DFT results

tetragonal ordered MgHf0.5Zr0.5Pt2 (P4/mmm, No. 123) was studied in r²SCAN, where its mass per unit volume equals 13.30 g/cm³, its mean nearest-neighbour (NN) spacing equals 2.808 Å, its lattice constant a equals 4.568 Å, its unit-cell edge length c equals 6.571 Å and its ⟨d_NN⟩ (Pt site, 8-fold coordination) equals 2.814 Å.

Within r²SCAN-L, trigonal ordered Ba0.5Ca0.5CuP (P-3m1, No. 164) is found to have an electronic DOS in a window of about ±0.2 eV centered on the Fermi energy of 0.142 states/eV per atom.

Within GGA-PBEsol, monoclinic InAl2NAs2 (Cm, No. 8) (at 8 GPa) (remark: without LO-TO splitting) is found to have a highest optical phonon frequency at Γ of 681 cm⁻¹.

Within r²SCAN+D3(BJ)-ATM, monoclinic Ga2Se2S (Cm, No. 8) is found to have a harmonic mean of the directional hole effective masses of 0.590 m₀ and an energy of mixing ΔE_mix (reference states: Ga2S3 and Ga2Se3, both in space group Cmc21) of 12.07 meV/atom.